the reaction SiClCH₃* → CH₃* + SiCl* on Si-terminated MnP-type RhSi(011) (axes b < a < c) was studied in RPBE//rev-vdW-DF2, where its transition-state energy relative to the adsorbed reactant equals 0.93 eV. CCHCHCO(a) → CCHCHC(a) + O(a) on the Ni(111) facet was studied in rev-vdW-DF2 (remark: this method missed its lab check), where its transition-state energy relative to the adsorbed reactant equals 1.09 eV.